With HSE06-D3(BJ)//r2SCAN+rVV10 with a ωB97M-V cluster correction, we obtain for the etch step (*Ge)GeH3 + HCl(g) → *GeH + GeH3Cl(g) (HCl breaking the last Ge-Ge back bond) on Ge(111):H (1 H per top Ge) (1.25 nm² cell) (remark: r2SCAN+rVV10 missed its lab check on barriers) an activation barrier relative to the adsorbed reactants of 1.70 eV, a relative TS energy (separated reactants = 0) of 1.56 eV, an E(TS) − E(adsorbed products) of 1.85 eV and an overall activation barrier including desorption (largest uphill energy difference from any state to a later one) of 1.70 eV.

Calculations on an O atom (in ClOV; bonded to V; accepting an H bond from O) of the adsorbed product of the step O-VOCl2* + H → O-VOCl* + HCl (earlier: VOCl3 binds at O-H and loses Cl as HCl) on (101)-oriented α-cristobalite SiO2 with a single-silanol surface concentration of 4.9 × 10¹⁴ cm⁻² (coverage 0.61 per nm²) with HSE06 ΔSCF on r2SCAN+rVV10 geometries (remark: not checked against measurements; the product may have lower forms) yield a ΔBE(O 1s) vs. O bonded to V in VOCl3(g) of -1.77 eV.

With RPBE//rev-vdW-DF2, we obtain for the reaction NiCp(NO)* → Ni(cyclo[CCHCHCHCH])(NO)* + H* on Si-terminated NiSi2(111) precovered with 7.8 Cl per nm² (1.15 nm² cell) (remark: an adsorbed state may be short-lived; the surface itself rearranges; the layer rearranges into a higher form than its reference, and a lower one may exist; the reactant is unbound in this method, so this means little) a barrier height from the adsorbed reactant to the transition state of 3.72 eV.

With ωB97M-V/SMD//B3LYP-D4, we obtain for the NH3-assisted Ge-Si hydrolysis step in aqueous etching of SiGe (modeled by the GeH(SiH3)(OH)-SiH3 cluster) (3 further explicit waters, etchant at 1 mol/L, associative path) (remark: this method missed its lab check; ωB97M-V's barriers for Ge and SiGe are far above those from measured etch rates) a gas-phase electronic contribution to the activation free energy at 25 °C of 120.8 kJ/mol, a solvation contribution to the Gibbs free energy of activation (implicit solvent, 25 °C) of -48.8 kJ/mol, a ZPE contribution to ΔG‡ at 25 °C of -3.5 kJ/mol, a thermal enthalpy contribution to ΔG‡ at 25 °C of -2.3 kJ/mol and an entropic barrier −TΔS‡ at 25 °C of 58.2 kJ/mol.

Calculations on the Ge–Si bond oxidation reaction between Ge(OH)3-SiH3 (cluster representation of SiGe) and the aqueous H2O2/NH3 system (3 further explicit waters, etchant at 1 mol/L, its parts already together, multistep oxidation) with ωB97M-V/C-PCM//B3LYP-D4 (remark: this method missed its lab check; ωB97M-V's barriers for Ge and SiGe are far above those from measured etch rates) yield an overall free-energy barrier ΔG‡ (25 °C, largest climb from the reactants or any earlier minimum) of 66.2 kJ/mol and a log10 of the pseudo-first-order Eyring rate constant per bond in s⁻¹ at 25 °C and 1 mol/L preassociated etchant of 1.2.

Calculations on the reaction Al(Me-amd)(C2H5)2* → Al(C2H5)2* + Me-amd* on Al/Ru-terminated RuAl(110) (Me-amd: N,N'-dimethylacetamidinate) with optB88-vdW//rev-vdW-DF2 (remark: the same calculation in rev-vdW-DF2 missed its lab check) yield a barrier height from the adsorbed reactant to the transition state of 0.26 eV and a transition-state energy relative to the gas-phase reactant of -2.05 eV.

With B2GP-PLYP-D3(BJ)//ωB97X-D3(BJ), we obtain for the gas-phase dissociation ZrCl3(dmae) → ZrCl2(dmae) + Cl (dmae: 2-dimethylaminoethoxo) (remark: not checked against measurements) a bond dissociation energy D_0 of 5.02 eV.

Calculations on the aqueous cleavage of the Ge-Si bond of GeH2-Si on an edge of a ten-atom cage cut from silicon and capped with H, as on a (100) face, with Si elsewhere (a cluster model of SiGe) by water (3 further explicit waters, in pure water, an alternative to the lowest path found, direct path with no adduct) with ωB97M-V/C-PCM//B3LYP-D4 (remark: this method missed its lab check; ωB97M-V's barriers for Ge and SiGe are far above those from measured etch rates) yield an overall free-energy barrier ΔG‡ (25 °C, largest climb from the reactants or any earlier minimum) of 198.7 kJ/mol.